crystal; system; functional; remark; result
the reaction RuO2* → RuO* + O* on Ru(0001) precovered with 5.9 N per nm²; 1.02 nm² cell; RPBE//rev-vdW-DF2; -; "E_a from the adsorbed reactant 0.49 eV; transition-state energy relative to the separately adsorbed products 0.87 eV; ΔΔE_TS (covered − clean, each vs. gas phase) 0.92 eV"
ring → chain transition of a C6 cluster adsorbed on the (321) face of Mo; chain-C6: a chain of bare carbon atoms, ring-C6: a ring of bare carbon atoms; r2SCAN+rVV10//rev-vdW-DF2; the same calculation in rev-vdW-DF2 missed its lab check; E_a from the adsorbed reactant 0.48 eV